First-principles data

- monoclinic Co3NiGeSi3 (space group Pm): PBEsol mean atomic volume 11.8 Å3/atom
- YScTa2O8 (space group P2), +1.6% uniaxial strain along [010]: MACE-MPA-0 (machine-learned potential) E_strained − E_unstrained 1.201 meV/atom, σ (uniaxial, tension positive) 1.936 GPa
- half-Heusler LuNiBi: r2SCAN mean atomic volume 21.4 Å3/atom
- tetragonal Cu4Co3Ni (space group P4/mmm): PBE calculated density 8.908 g/cm³, mean distance to the closest neighbouring atom 2.476 Å, unit-cell parameter a 2.476 Å, length of lattice vector c 14.89 Å, ⟨dNN⟩ (Cu site, 8-fold coordination) 2.511 Å
- monoclinic chromium(II) fluoride (space group P21/c), +2.25% uniaxial strain along [100]: PBEsol (remark: doubtful) harmonic mean of the directional hole effective masses 5.247 mₑ
- monoclinic CoPdTe4 (space group P2/m), -1.6% biaxial strain in the (001) plane: LDA mean density of states in a window of roughly ±0.2 eV centred on EF 0.403 states/eV per atom, E_strained − E_unstrained 4.032 meV/atom, mean biaxial stress (tension positive) -1.889 GPa
- orthorhombic VW2NbS8 (space group Pmm2), -0.8% biaxial strain in the (010) plane: PBE+D3(BJ) unit-cell parameter a 3.165 Å, cell parameter along the b axis 11.97 Å, length of lattice vector c 5.475 Å, calculated density 6.149 g/cm³, mean distance to the closest neighbouring atom 2.387 Å, shortest S nearest-neighbour distance 2.356 Å
- PbSn (space group Pm-3m): LDA mean atomic volume 27.8 Å3/atom
- cubic Zr3Cd (space group Pm-3m): PBE mean atomic volume 22.2 Å3/atom
- tetragonal BST50 (space group P4mm), +1.6% biaxial strain in the (001) plane: PBE0+D3(BJ)-ATM computed energy band gap 3.96 eV [experimental value: Ba0.5Sr0.5TiO3 (alloy, Pm-3m): optical gap = 3.96 eV (film)]
- orthorhombic ZrTi3O8 (space group C222), +0.5% uniaxial strain along [010]: MACE-MPA-0 (machine-learned potential) mean atomic volume 12.6 Å3/atom
- orthorhombic Sc2ZrSiO7 (space group Cmc21): LDA (remark: doubtful: it includes the strain energy of another functional's geometry) ΔHf -3.48 eV atom⁻¹